Calculated properties

[hybrid DFT (HSE06)] h-BN [P6_3/mmc], N(B), charge state +2, D3h symmetry, experimental lattice parameters: average distance between the defect N atom and 3 neighboring N atoms = 1.337 Å
[ωB97M-V//r2SCAN+rVV10] SiMe3(NHSiMe3) adsorbed on amorphous HfO2 with 6.7 F per nm², coverage 0.84 per nm², intact (remark: not checked against measurements; one small patch, and a learned potential made the glass; the surface is metastable, as it has a lower form): ΔE_ads (negative means binding) = -1.65 eV